DFT results

Calculations on scandium ruthenium carbide (ScRuC2) (space group #129) with optB88-vdW yield a N(E) within ~0.4 eV of E_F of 0.505 states/eV per atom.

Calculations on intermetallic Ca2Mg3Y (space group #123) with AM05 yield a N(E) within ~0.4 eV of E_F of 0.948 states/eV per atom.

With DFT (PBEsol), we obtain for a neutral vacant Rh site in intermetallic Mg4RhNi (space group #123) (calculated in a cell of 24 atoms) a N(E) within ~0.4 eV of E_F of 0.453 states/eV per atom.

With PBEsol+SOC, we obtain for Ir substituting for Co (site 3 of 5) in RuCo (space group P3m1) (20% Ir) a N(E) within ~0.4 eV of E_F of 1.121 states/eV per atom, a total magnetic moment per cell of 5.171 μB, a max. atomic spin moment m_s of 1.507 μB and a highest atom-resolved orbital moment m_L in absolute value of 0.084 μB.

With hybrid DFT (HSE06), we obtain for a neutral vacant Ge site (site 4 of 11) in ordered Sn0.0625Ge0.6875Si0.25 (space group #1) (calculated in a cell of 32 atoms) a N(E) within ~0.4 eV of E_F of 0.114 states/eV per atom.

With BEEF-vdW, we obtain for palladium gallium phosphide (Pd5GaP) (space group #123) a N(E) within ~0.4 eV of E_F of 0.207 states/eV per atom.

With DFT (LDA), we obtain for Zn replacing Ni in intermetallic MoNi2Cu (space group #123) (1/16 substitution) a N(E) within ~0.4 eV of E_F of 0.756 states/eV per atom.

Calculations on Rh replacing Ti in ordered Zr0.5Ti0.5Se2 (space group #10) (12.5% Rh doping) with HSE06+D3(BJ) yield a N(E) within ~0.4 eV of E_F of 0.114 states/eV per atom.

Calculations on Ta4NbW11 (space group P-4m2) with r2SCAN+SOC yield a N(E) within ~0.4 eV of E_F of 0.443 states/eV per atom.

With DFT (PBEsol), we obtain for a neutral Sc vacancy in Sc2CoSi2 (space group P4/mbm) (30-atom cell) a N(E) within ~0.4 eV of E_F of 0.706 states/eV per atom.

Calculations on a neutral vacant Mo site in intermetallic MoFeIr6 (space group #123) (calculated in a cell of 32 atoms) with DFT (r2SCAN) (remark: not the ground state) yield a N(E) within ~0.4 eV of E_F of 0.776 states/eV per atom, a spin polarisation near the Fermi level of 13.14 % and a max. atomic spin moment m_s of 3.360 μB.

With DFT (r2SCAN), we obtain for La2NiAg (space group P21/m) a N(E) within ~0.4 eV of E_F of 0.831 states/eV per atom.

With hybrid DFT (HSE06), we obtain for Ga substituting for Ge in ScAgGe (space group P-6m2) (1 in 12) a N(E) within ~0.4 eV of E_F of 0.173 states/eV per atom.

With DFT (LDA), we obtain for a neutral N interstitial defect in intermetallic TiMoAl6 (space group #123) (calculated in a cell of 32 atoms) a N(E) within ~0.4 eV of E_F of 0.391 states/eV per atom.

Calculations on ruthenium niobium oxide (RuNbO4) (space group #113) with DFT (LDA) yield a N(E) within ~0.4 eV of E_F of 0.361 states/eV per atom.

With DFT (PBEsol), we obtain for Al substituting for Zn in VZn3Ga3 (space group R-3m) (1 in 12) a N(E) within ~0.4 eV of E_F of 0.326 states/eV per atom.

Calculations on P replacing Si (site 7 of 7) in SiC (space group #8) (7.14% P doping) with r2SCAN+rVV10 yield a N(E) within ~0.4 eV of E_F of 0.106 states/eV per atom.

With DFT (r2SCAN), we obtain for neutral antisite Au on the Ag sublattice (12-fold site) in intermetallic Au8Ag3In2 (space group #65) (calculated in a cell of 26 atoms) a N(E) within ~0.4 eV of E_F of 0.301 states/eV per atom.

Calculations on intermetallic Pt7Cu (space group #225) with LDA (VWN) yield a N(E) within ~0.4 eV of E_F of 1.150 states/eV per atom.

With DFT (PBEsol), we obtain for NiCuSn6 (space group R-3) a N(E) within ~0.4 eV of E_F of 0.443 states/eV per atom.

Calculations on SrRu2SiP (space group #107) with DFT (r2SCAN) yield a N(E) within ~0.4 eV of E_F of 0.418 states/eV per atom.

Calculations on Al replacing Sn in intermetallic LaPtSn (space group #157) (1/9 substitution) with DFT (r2SCAN) yield a N(E) within ~0.4 eV of E_F of 0.303 states/eV per atom.

Calculations on a neutral Cu self-interstitial in intermetallic CaCuAl (space group #139) (calculated in a cell of 30 atoms) with DFT (LDA) yield a N(E) within ~0.4 eV of E_F of 0.400 states/eV per atom.

With DFT (LDA), we obtain for Ti2IrPtCu2Al2 (space group #115) a N(E) within ~0.4 eV of E_F of 0.547 states/eV per atom.